Calculated properties

Task: estimate the PBEsol result for an adsorbed Ru monomer on Cu(100) stretched biaxially by 3% (remark: not checked against measurements; the adatom is metastable, as it's lower once it enters or rearranges the surface).
Answer: lowest hopping diffusion barrier 1.000 eV and surface exchange barrier 0.409 eV

Q: What does PBEsol give for a single Cu adatom on Ru(0001) with Cu in a quarter of its top layer (remark: not checked against measurements; the added element's arrangement is assumed)?
A: The lowest hopping diffusion barrier is 0.228 eV.